DFT results

manganese orthoborate (Mn3(BO3)2) (space group Pnnm, #58), T = 300 K; r²SCAN+U; cubic forces at classical thermal displacements percent of harmonic 14; four phonon percent of heat carrying phonons scattering 7; tunnelling percent of conductivity 11
stibnite Sb2S3 (space group Pnma), at 300 K; r²SCAN+rVV10; cubic forces at classical thermal displacements percent of harmonic 17; four phonon percent of heat carrying phonons scattering 13; tunnelling percent of conductivity 18
Mg6ZnMnO8 (space group P4/mmm, #123), T = 300 K; r²SCAN+U; cubic forces at classical thermal displacements percent of harmonic 14; four phonon percent of heat carrying phonons scattering 7
Ba3SmInS6 (space group R-3c), at 600 K; r²SCAN+rVV10; cubic forces at classical thermal displacements percent of harmonic 26; four phonon percent of heat carrying phonons scattering 7; tunnelling percent of conductivity 24